At the rev-vdW-DF2 level, the reaction CH3C(C)CCH2* + O* → CH3C(C)CCH* + OH* on Ru(0001) (remark: this method missed its lab check) shows an E_a relative to separately adsorbed reactants of 1.48 eV. At the rev-vdW-DF2 level, the reaction CH3CCH2* + O* → CH3CCH* + OH* on Mo(110) (remark: this method missed its lab check; a lower path, on which other bonds change too, may exist) shows an E_a relative to separately adsorbed reactants of 1.26 eV.